Calculated properties

vacuum-separated HfO<sub>2</sub> (101) slab containing 6 cation planes and constructed from the non-centrosymmetric orthorhombic structure (space group Pca2_1), polar along c, each face carrying 3 H<sub>2</sub>O per 36 Å² cell, with 1 H⁺ fewer on the positive face and 1 more on the negative face
functional: HSE06 on r²SCAN+rVV10 geometries
remark: not checked against measurements; sensitive to the arrangement of H
vacuum level at the polarization's positive face minus that at its negative face: -0.13 eV
change in ionisation energy from the bare film (from the bulk band edge, mean of both faces): -1.25 eV